{"formula": "Y3PdNiCuGa3", "sg": "P-6, No. 174", "case": "fixed Y3PdNiCuAl3 cell", "xc": "r²SCAN", "mean NN distance [Å]": 2.710, "⟨d_NN⟩ (Ga site, 12-fold coordination) [Å]": 2.961}
{"formula": "Al4SiO8", "sg": "C2/m, No. 12", "case": "(001) plane strained biaxially by -3.6%", "xc": "r²SCAN", "volume [Å³ per atom]": 9.0}
{"formula": "Ba2TaGeO6", "sg": "P4/mmm, No. 123", "xc": "GGA-PBEsol", "N(E) within ~0.2 eV of E_F [states/eV per atom]": 0.076, "polycrystalline shear modulus in the Voigt-Reuss-Hill approximation [GPa]": 90.84, "Young's modulus E in the Hill approximation [GPa]": 222.5, "elastic stiffness c11 [GPa]": 315.8, "elastic stiffness c12 [GPa]": 91.57, "elastic stiffness c13 [GPa]": 71.89}
{"formula": "MnNiZn6", "sg": "I4/mmm, No. 139", "case": "external pressure of 6 GPa", "xc": "r²SCAN", "N(E) within ~0.4 eV of E_F [states/eV per atom]": 0.321, "largest local spin magnetic moment μ_spin [μB]": 3.236}
{"formula": "SrTaSb2", "sg": "R-3m", "xc": "revTPSS", "N(E) within ~0.2 eV of E_F [states/eV per atom]": 0.716, "average electron speed at the Fermi level [10⁵ m/s]": 3.302}
{"formula": "MgCdZnSe3", "sg": "P63mc", "xc": "r²SCAN", "volume [Å³ per atom]": 25.9}
{"formula": "MnBAsO", "sg": "Pmc21, No. 26", "xc": "GGA-PBEsol", "volume [Å³ per atom]": 13.1}
{"formula": "CuGe4Se3Te2", "sg": "I4mm, No. 107", "case": "external pressure of 4 GPa", "xc": "GGA-PBEsol", "volume [Å³ per atom]": 20.8}
{"formula": "Sc4As2Se3", "sg": "C2/m, No. 12", "case": "uniaxial strain ε = +3% along [010]", "xc": "HSE06", "calculated energy band gap [eV]": 0.91}
{"formula": "cobalt metastannate", "sg": "R-3, No. 148", "case": "uniaxial strain ε = -2% along [0001]", "xc": "r²SCAN", "largest local spin magnetic moment μ_spin [μB]": 2.692, "E_strain [meV atom⁻¹]": 2.736, "σ (uniaxial, tension positive) [GPa]": -3.558}
{"formula": "Mg3CdZn2S6", "sg": "Cm, No. 8", "xc": "HSE06", "calculated energy band gap [eV]": 3.54}
{"formula": "CBrAs", "sg": "R3m", "xc": "MS-B86bl", "remark": "doubtful", "effective mass of electrons [m_0]": 1.44}
{"formula": "wolframite-type manganese(II) molybdate", "case": "(001) plane strained biaxially by -0.75%", "xc": "GGA-PBEsol", "net magnetization [Bohr magnetons per atom]": 0.83}
{"formula": "Sn5SSe3Te", "sg": "I4mm, No. 107", "case": "uniaxial strain ε = +2% along [001]", "xc": "HSE06", "volume [Å³ per atom]": 28.5}
{"formula": "1T-titanium(IV) sulfide", "sg": "P-3m1, No. 164", "xc": "LDA", "N(E) within ~0.2 eV of E_F [states/eV per atom]": 0.225, "average electron speed at the Fermi level [10⁵ m/s]": 3.830, "polycrystalline shear modulus in the Voigt-Reuss-Hill approximation [GPa]": 38.86, "Young's modulus E in the Hill approximation [GPa]": 93.21, "elastic stiffness c11 [GPa]": 158.0, "elastic stiffness c12 [GPa]": 31.74}
{"formula": "mercuric telluride", "sg": "P63/mmc, No. 194", "case": "external pressure of 4 GPa", "xc": "vdW-DF2", "remark": "doubtful", "N(E) within ~0.2 eV of E_F [states/eV per atom]": 0.523}